formula  symmetry  case  functional  result
karrooite (MgTi2O5)  Cmcm  electrons  r2SCAN + spin-orbit coupling  thermoelectric power at 600 K and a carrier density of 1e+18 cm⁻³ -736 uV/K; thermoelectric power at 600 K and a carrier density of 1e+19 cm⁻³ -537 uV/K; thermoelectric power at 600 K and a carrier density of 1e+20 cm⁻³ -339 uV/K; thermoelectric power at 600 K and a carrier density of 1e+21 cm⁻³ -145 uV/K
tetragonal SrAu₂F₈  #97  negative charge carriers (e⁻)  r2SCAN + spin-orbit coupling  thermoelectric power at 900 K and a carrier density of 1e+18 cm⁻³ -819 uV/K; thermoelectric power at 900 K and a carrier density of 1e+19 cm⁻³ -620 uV/K; thermoelectric power at 900 K and a carrier density of 1e+20 cm⁻³ -422 uV/K; thermoelectric power at 900 K and a carrier density of 1e+21 cm⁻³ -223 uV/K